DFT results

## 3C-elemental silver, v_Ag-mediated Mn_Ag diffusion, path: the lowest for long-range travel
PBEsol results
remark: a rival form or path lies close; this method missed its lab check
migration volume ΔV_m = ∂E_m/∂P: 3.1 Å^3
biaxial strain sensitivity of the activation energy for migration, (111) plane, tension positive, signed minimum over orientations: -33 meV/%
strain derivative of the migration barrier for biaxial strain in the (111) plane (tensile positive), maximum over orientations: -18 meV/%
min. dE_m/dε over orientations (uniaxial stress ∥ [100], tensile ε > 0): -55 meV/%
largest (most positive) strain coefficient of the migration energy among orientations, under uniaxial tension along [100]: 22 meV/%

## (-111)-oriented monoclinic ZrO2 after surface hydroxylation (4.5 × 10¹⁴ OH/cm² in bridging sites), adsorbed product of the step O-H* + TaCl5 → O-TaCl4* + HCl, adsorbate coverage of 0.75 per nm²
r2SCAN on r2SCAN+rVV10 geometries results
remark: the product may have lower forms
adsorbate-induced vacuum level shift relative to the adsorbate-free surface: 1.08 eV

## uncovered (110) face of molybdenum, band of the rock of CH3 bonded to C (mixed with the twist of CH2 bonded to C and three Mo; the lower in wavenumber of 2 such; one mode per cell) at the reacting site before the step Et* → CH2=CH2* + H* (earlier: Et is adsorbed alone), 1.1 nm² surface cell
rev-vdW-DF2 results
remark: not checked against measurements
out-of-plane IR intensity per cell: 0.0 km/mol

## bare (1-102)-oriented α-Al2O3 substrate, ordered monolayer of the carboxylic acid C5H10O2 (R-COOH → RCOO* + H*, R = butyl, H* on a surface anion), packing density 2.74 molecules/nm², 2 per supercell
r2SCAN+rVV10 on rev-vdW-DF2 geometries results
remark: this kind of calculation missed its lab check; such changes were mostly too negative
change in work function after coating, taken as the vacuum-level step with band bending neglected: -1.04 eV

## amorphous In-Ga-O with In:Ga = 1:5, In atom (bonded to 5 O; 3.98 Å from the defect) at an O vacancy holding one H (charge +1; as H on metal; the missing O was bonded to 1 In and 2 Ga; nearest metals Ga at 1.7 Å, Ga at 1.8 Å, In at 2.6 Å, Ga at 3.3 Å and In at 3.7 Å)
r²SCAN results
remark: such values missed their lab check, which had only other elements; a learned potential made the glass
nuclear quadrupole interaction constant C_Q(¹¹⁵In): 191 MHz
η (EFG): 0.52

## titanium in P6_3/mmc, No. 194, diffusion of interstitial Rh
r²SCAN results
transition-state rhodium magnetic moment: 0 Bohr magnetons
defect relaxation volume in the saddle-point configuration: 17.3 Å^3
shortest Rh–Ti separation in the transition-state geometry: 2.26 Å

## the reaction Al(CH3CH(CH2)CH3)2(CH2CHCH2)* → Al(CH3CH(CH2)CH3)(CH2CHCH2)* + CH3CH(CH2)CH3* on Al-terminated Ni2Al3(10-11)
harmonic transition-state theory on rev-vdW-DF2 results
remark: this method missed its lab check on barriers; the barrier may be too low, as DFT didn't follow the whole path
log10 of the rate constant of the forward reaction in s⁻¹ at 200 °C: 9.3
log10 of the rate constant of the forward reaction in s⁻¹ at 300 °C: 9.8
log10 of the rate constant of the forward reaction in s⁻¹ at 400 °C: 10.2
log10 of the reverse rate constant in s⁻¹ at 300 °C, per site at unit coverages: 4.5
reactive sticking coefficient at 300 °C (log10): 0.0

## gaseous ScH(iPr)2, name: hydridodiisopropylscandium
ωB97M-V without VV10//ωB97X-D3(BJ) results
total dipole moment: 1.85 D